Q: What does DFT (r2SCAN) give for ordered Hf0.5Zr0.5Si2 (space group Amm2, No. 38)?
A: The formation energy is -0.61 eV/atom.

Task: estimate the r2SCAN0 result for F6KRb2Tl (space group Fm-3m, No. 225).
Answer: calculated band gap 7.06 eV

Task: estimate the DFT (r2SCAN) result for Ba10O (space group P-4, No. 81).
Answer: density 3.27 g/cm³, cohesive energy 2.61 eV/atom and states at Fermi level 0.96 per eV per atom

Q: What does DFT (r2SCAN) give for As2Fe2Rb (space group I4/mmm, No. 139)?
A: The density is 5.04 g/cm³, the energy above competing phases is -85 meV/atom and the cohesive energy is 3.56 eV/atom.

Q: What does DFT (r2SCAN) give for Mn3OsTh2 (space group P6_3/mmc, No. 194)?
A: The net magnetic moment is 0.00 μB/atom.

Task: estimate the DFT (r2SCAN) result for Lu6O11Sr2 (space group Pm, No. 6).
Answer: net magnetic moment 0.00 μB/atom

Q: What does r2SCAN+rVV10 give for ClOSc (space group R-3m, No. 166)?
A: The formation energy is -3.35 eV/atom.
In the lab, ClOSc (Pmmn) shows a formation enthalpy of -957.3 kJ/mol (298 K).

Task: estimate the r2SCAN+U result for Cs2F6Ti (space group Fm-3m, No. 225).
Answer: density 3.84 g/cm³ and energy above competing phases 8 meV/atom
In experiments on Cs2F6Ti (P-3m1), the density is 4.1 g/cm³.

Q: What does the RPA on formation and cohesion (on PBEsol's orbitals) give for WC-type MoN?
A: The cohesive energy by the RPA is 5.90 eV per atom and the formation energy by the RPA is -0.28 eV per atom.
In the lab, MoN (phase not stated) shows a formation enthalpy of -70 kJ/mol.

Task: estimate the DFT (PBE) result for chalcopyrite InLiSe2 (space group I-42d, No. 122).
Answer: density 4.29 g/cm³, energy above competing phases -72 meV/atom and cohesive energy 3.17 eV/atom
Measurements on InLiSe2 (orthorhombic, Pna21) find a density of 4.47 g/cm³.

Task: estimate the DFT (r2SCAN) result for rutile-type IrO2.
Answer: shear modulus 108.5 GPa and Young's modulus 290 GPa

Q: What does DFT (r2SCAN) give for LaPb2Pd3 (space group P6/mmm, No. 191)?
A: The volume is 22.6 Å³/atom.

Task: estimate the DFT (PBE) result for H2Na2O (space group P2/m, No. 10).
Answer: net magnetic moment 0.00 μB/atom

Task: estimate the DFT (PBE) result for HfAuGa (space group P-6m2).
Answer: volume 18.5 Å³/atom

Task: estimate the DFT (r2SCAN) result for Ca2CrMnO6 (space group P2_1/c, No. 14).
Answer: density 4.55 g/cm³ and cohesive energy 5.45 eV/atom

Q: What does a fit to the RPA's screening (on r2SCAN's bands) give for B3H13Mg2 (space group Cc, No. 9)?
A: The inverse range of the screening is 1.16 Å⁻¹.

Task: estimate the r2SCAN+rVV10 result for SSb2Te2 (space group P2_1/m, No. 11).
Answer: formation energy -0.17 eV/atom

Q: What does PBEsol+U+V give for AlCoF6Li (space group P312, No. 149)?
A: The d share of the valence-band top by PBEsol+U+V is 39 %, the mean U by linear response is 7.22 eV and the mean V to the ligands by linear response is 1.13 eV.

Task: estimate the DFT (r2SCAN) result for CaKMn2O5 (space group P4/mmm, No. 123) (remark: the magnetic order is undecided).
Answer: net magnetic moment 0.00 μB/atom

Q: What does G0W0 from r2SCAN (with r2SCAN's spin-orbit coupling added) give for F2Hg (space group Fm-3m, No. 225)?
A: The calculated least direct gap by G0W0 with spin-orbit coupling is 3.28 eV and the calculated excess of the least direct gap over the band gap by G0W0 with spin-orbit coupling is 0.00 eV.

Q: What does r2SCAN+U give for BrFeO (space group Pca2_1, No. 29)?
A: The net magnetic moment is 0.00 μB/atom.

Q: What does DFT (r2SCAN) give for Ba2CO6Te (space group P-1, No. 2)?
A: The formation energy is -2.26 eV/atom.

Task: estimate the hybrid DFT (HSE06) result for K3TaTe4 (space group I-43m, No. 217).
Answer: calculated band gap 1.91 eV

Task: estimate the r2SCAN+U result for DyO6SrV2 (space group P-1, No. 2).
Answer: formation energy -3.12 eV/atom